DFT results

Compound, Space group, System, Method, Remark, Mean density of states in a window of roughly ±0.2 eV centred on EF [states/eV per atom]
ordered Sn0.5Ge0.5, Imm2, under biaxial strain of -1% in the (010) plane, LDA, doubtful, 0.117